Calculations on a neutral Ga vacancy defect (next to 3 As and 1 Sb) in Ga3Al3As5Sb (P3m1, trigonal) (pure-element reservoirs, 48-atom supercell) with r2SCAN+rVV10 (remark: doubtful: it includes the strain energy of another functional's geometry) yield an E_f of 3.01 eV.
Calculations on neutral antisite Ti on the Zr sublattice in ordered Zr0.5Ti0.5Si (Pmc21, orthorhombic) (pure-element reservoirs, 32-atom supercell) with r²SCAN yield an E_f of 0.36 eV.
Calculations on a neutral O vacancy defect (site 2 of 3) in ordered Mg0.8Zn0.2O (R-3m, rhombohedral) (pure-element reservoirs, 40-atom supercell) with LDA (remark: doubtful: it includes the strain energy of another functional's geometry) yield an E_f of 7.45 eV.
With MACE-MPA-0 (machine-learned potential), we obtain for a neutral Sn vacancy defect (site 1 of 2) in TiSn3O8 (Cmmm, orthorhombic) (pure-element reservoirs, 24-atom supercell) an E_f of 11.02 eV.
With PBE+D3(BJ), we obtain for neutral antisite S on the Sn sublattice (next to 6 S) in ordered SnS1.5Te0.5 (P3m1, trigonal) (pure-element reservoirs, 24-atom supercell) an E_f of 2.83 eV.
Calculations on a neutral Al vacancy defect (site 4 of 4) in ordered In0.2Al0.8Sb (P1, triclinic) (pure-element reservoirs, 30-atom supercell) with AM05 (remark: doubtful: it includes the strain energy of another functional's geometry) yield an E_f of 1.64 eV.
Calculations on neutral antisite Ga on the Sb sublattice in CuAu-ordered In0.5Ga0.5Sb (P-4m2, tetragonal) (pure-element reservoirs, 32-atom supercell) with PET-OMat-S (machine-learned potential) yield an E_f of 0.95 eV.
Calculations on a neutral Ti interstitial in beta-TiCl3 (24-atom simulation cell, Ti-rich chemical potentials) with r2SCAN+rVV10 (remark: doubtful: it includes the strain energy of another functional's geometry) yield an E_f of -0.46 eV.
With rev-vdW-DF2, we obtain for a neutral C interstitial in TiNbGe4 (Amm2) (30-atom cell, from the pure elements) (remark: doubtful: it includes the strain energy of another functional's geometry) an E_f of 2.74 eV.
Calculations on a neutral O interstitial in SrPbGe2O6 (P4/mmm, tetragonal) (pure-element reservoirs, 30-atom supercell) with vdW-DF-cx (remark: doubtful: it includes the strain energy of another functional's geometry) yield an E_f of 2.22 eV.
With PET-OMat-S (machine-learned potential), we obtain for a neutral interstitial Li atom in SrMgSe2 (R-3m, rhombohedral) (-1.5% equibiaxial strain in (0001) ∥ cubic {111}, supercell size: 28 atoms, pure elemental reservoirs) an E_f of 0.33 eV.
With vdW-DF-C09, we obtain for a neutral W vacancy defect in spinel Na2WO4 (pure-element reservoirs, 56-atom supercell) (remark: doubtful: it includes the strain energy of another functional's geometry) an E_f of 16.87 eV.
With MS2, we obtain for a neutral Si vacancy (next to 1 Ge and 3 Si) in Si7Ge (P-43m) (32-atom cell, Ge-rich) (remark: doubtful: it includes the strain energy of another functional's geometry) an E_f of 4.25 eV.
Calculations on neutral antisite Li on the In sublattice in LiInO2 (I41/amd, tetragonal) (referenced to the elemental phases, 32 atoms per supercell, biaxial ε∥ = +1.2% in (001)) with MACE-MPA-0+D3(BJ) (machine-learned potential) yield an E_f of 2.54 eV.
Calculations on a neutral S vacancy defect (3-fold site) in a sheet of ordered Sc2S1.5Se1.5 (pure-element reservoirs, 20-atom supercell) with GGA-PBE yield an E_f of 3.66 eV.
Calculations on a neutral interstitial O atom in ordered HfS1.5Te0.5 (P3m1, trigonal) (pure-element reservoirs, 24-atom supercell) with LDA (remark: doubtful: it includes the strain energy of another functional's geometry) yield an E_f of -2.19 eV.
With GGA-PBEsol, we obtain for a neutral Sn vacancy defect in cubic BaSnO3 (pure-element reservoirs, 35-atom supercell) an E_f of 10.64 eV.
With GGA-PBEsol, we obtain for a neutral Mg vacancy defect (site 1 of 3) in Mg5ZnO6 (C2/m, monoclinic) (pure-element reservoirs, 24-atom supercell) an E_f of 8.26 eV.
With r²SCAN, we obtain for a neutral Ge vacancy (site 2 of 2) in Ti6Ni16Ge7 (Fm-3m) (29-atom cell, from the pure elements) an E_f of 2.43 eV.
With optB88-vdW, we obtain for neutral antisite Al on the Ga sublattice in monoclinic GaAlO3 (C2/m, monoclinic) (pure-element reservoirs, 30-atom supercell) (remark: doubtful: it includes the strain energy of another functional's geometry) an E_f of -3.50 eV.
Calculations on a neutral interstitial O atom in ordered Sn0.2Si0.8 (Cm, monoclinic) (30-atom simulation cell, Si-rich chemical potentials) with r²SCAN (remark: doubtful: it includes the strain energy of another functional's geometry) yield an E_f of -3.30 eV.
Calculations on neutral antisite Zr on the Sr sublattice in ordered SrZr0.5Ti0.5O3 (I4/m, tetragonal) (pure-element reservoirs, 40-atom supercell) with GGA-PBEsol (remark: doubtful) yield an E_f of 2.39 eV.
Calculations on a neutral Sn vacancy in SnSi3Ge4 (R3m) (32-atom cell, from the pure elements) with GGA-PBE (remark: doubtful: it includes the strain energy of another functional's geometry) yield an E_f of 1.03 eV.
Calculations on neutral antisite Y on the Ta sublattice in M'-type YTaO4 (pure-element reservoirs, 24-atom supercell) with GGA-PBE yield an E_f of 3.94 eV.